DFT results

crystal & system & theory & remark & ¹⁷O quadrupole coupling constant (C_Q) [MHz] \\
\hline
a-InGaZnO₄ cooled at a rate of 3 × 10¹² K/s & O atom (bonded to 1 In, 1 Ga and 1 Zn at 1.83 to 2.10 Å) (the higher in coupling of 2 such), melt-quench model no. 1, without defects & LAK on r2SCAN geometries & such values missed their lab check; a learned potential made the glass & 4.57 \\